Computed values

Crystal	Case	Functional	Remark	Result
free-standing (001) slab of polar orthorhombic (Pca21) HfO<sub>2</sub> with 6 cation layers	polar axis c, 1×2 cell, with 2 × (OH⁻ added on the positive face and H⁺ added on the negative face), doped with 1 Ti for Hf per 52 Å² cell, dopants in the middle layers	r2SCAN on r2SCAN+rVV10 geometries	not checked against measurements; sensitive to the arrangement of H; its sign can depend on which middle layer the dopants took	doping-induced change in the vacuum level difference (positive polar surface minus negative polar surface) 0.00 eV
free-standing (001) slab of polar orthorhombic (Pca21) HfO<sub>2</sub> with 6 cation layers	polar axis [001], 1×2 slab with 2 OH⁻ added to the positively poled face and 2 H⁺ to the negatively poled face, 1 Hf replaced by Ba and 1 O removed per 52 Å² cell, Ba in the outermost cation layer of the positively poled face	r2SCAN on r2SCAN+rVV10 geometries	not checked against measurements; sensitive to the arrangement of H	doping-induced change in the vacuum level difference (positive polar surface minus negative polar surface) 0.22 eV
a free-standing (001) film of 6 cation layers cut from polar orthorhombic (Pca21) HfO2	polar axis c, 1×2 cell, with 2 × (OH⁻ added on the positive face and H⁺ added on the negative face), doped with 1 Mg for Hf and 1 O vacancy per 52 Å² cell, dopants in the outermost cation layer at the polarization's negative face	r2SCAN on r2SCAN+rVV10 geometries	not checked against measurements; sensitive to the arrangement of H	doping-induced change in the vacuum level difference (positive polar surface minus negative polar surface) -0.11 eV
free-standing (001) slab of polar orthorhombic (Pca21) Hf<sub>0.5</sub>Zr<sub>0.5</sub>O<sub>2</sub> with 6 cation layers	polar axis c, Hf and Zr in alternate planes, 1×2 cell, with 2 × (OH⁻ added on the positive face and H⁺ added on the negative face), doped with 2 Gd for Hf and 1 O vacancy per 53 Å² cell, dopants in the outermost cation layer at the polarization's positive face	LDA on r2SCAN+rVV10 geometries	not checked against measurements; includes a lasting rearrangement of the host; sensitive to the arrangement of H	doping-induced change in the vacuum level difference (positive polar surface minus negative polar surface) -0.02 eV
free-standing (001) slab of polar orthorhombic (Pca21) HfO<sub>2</sub> with 6 cation layers	polar axis c, 1×2 cell, with 2 × (OH⁻ added on the positive face and H⁺ added on the negative face), doped with 1 La for Hf and 1 interstitial H per 52 Å² cell, dopants in the outermost cation layer at the polarization's negative face	LDA on r2SCAN+rVV10 geometries	not checked against measurements; sensitive to the arrangement of H	doping-induced change in the vacuum level difference (positive polar surface minus negative polar surface) 0.46 eV
free-standing (001) slab of polar orthorhombic (Pca21) ZrO<sub>2</sub> with 6 cation layers	polar axis along c, 1×2 supercell (53 Å²) with 2 OH⁻ adsorbed on the positive surface and 2 H⁺ on the negative, 1 Ti substituting for Zr in the negative surface's outermost cation layer	r2SCAN+rVV10	not checked against measurements; sensitive to the arrangement of H	doping-induced change in the vacuum level difference (positive polar surface minus negative polar surface) -0.02 eV
free-standing (100) slab of polar orthorhombic (Pca21) Hf<sub>0.5</sub>Zr<sub>0.5</sub>O<sub>2</sub> with 6 cation layers	polar axis c, Hf and Zr in alternate planes, 1×2 cell, bare, doped with 1 La for Hf and 1 interstitial H per 51 Å² cell, dopants in the middle layers	LDA on r2SCAN+rVV10 geometries	not checked against measurements; its sign can depend on which middle layer the dopants took	vacuum-level shift on doping at the face where the level was initially higher minus that at the face where it was initially lower -0.18 eV
free-standing (001) slab of polar orthorhombic (Pca21) HfO<sub>2</sub> with 6 cation layers	polar axis c, 1×2 cell, with 2 × (OH⁻ added on the positive face and H⁺ added on the negative face), doped with 1 N for O and 1 F for O per 52 Å² cell, dopants in the outermost cation layer at the polarization's negative face	LDA on r2SCAN+rVV10 geometries	not checked against measurements; sensitive to the arrangement of H	doping-induced change in the vacuum level difference (positive polar surface minus negative polar surface) -0.91 eV
a free-standing (001) film of 6 cation layers cut from polar orthorhombic (Pca21) Hf0.5Zr0.5O2	polar axis c, Hf and Zr in alternate planes, 1×2 cell, with 2 × (OH⁻ added on the positive face and H⁺ added on the negative face), doped with 1 Ti for Hf per 53 Å² cell, dopants in the outermost cation layer at the polarization's negative face	r2SCAN+rVV10	not checked against measurements; sensitive to the arrangement of H	doping-induced change in the vacuum level difference (positive polar surface minus negative polar surface) -1.32 eV
free-standing (001) slab of polar orthorhombic (Pca21) HfO<sub>2</sub> with 6 cation layers	c as the polar axis, (1×2) cell, adsorbates: 2 OH⁻ (positive face) and 2 H⁺ (negative face), defects per 52 Å² cell: 2 Lu_Hf and 1 V_O, dopant site: outermost cation layer at the negative polar face	LDA on r2SCAN+rVV10 geometries	not checked against measurements; sensitive to the arrangement of H	doping-induced change in the vacuum level difference (positive polar surface minus negative polar surface) 0.14 eV
free-standing (001) slab of polar orthorhombic (Pca21) HfO<sub>2</sub> with 6 cation layers	polar axis [001], 1×2 slab with 2 OH⁻ added to the positively poled face and 2 H⁺ to the negatively poled face, 2 Hf replaced by Al and 1 O removed per 52 Å² cell, Al in the outermost cation layer of the positively poled face	LDA on r2SCAN+rVV10 geometries	not checked against measurements; includes a lasting rearrangement of the host; sensitive to the arrangement of H	doping-induced change in the vacuum level difference (positive polar surface minus negative polar surface) -0.97 eV
free-standing (001) slab of polar orthorhombic (Pca21) HfO<sub>2</sub> with 6 cation layers	bulk P ∥ c, 1×2 cell, 2 × [OH⁻(ads) on the +P face, H⁺(ads) on the −P face] + 2 In_Hf + 1 V_O per 52 Å² cell, central layers doped	r2SCAN+rVV10	not checked against measurements; sensitive to the arrangement of H; its sign can depend on which middle layer the dopants took	doping-induced change in the vacuum level difference (positive polar surface minus negative polar surface) -1.45 eV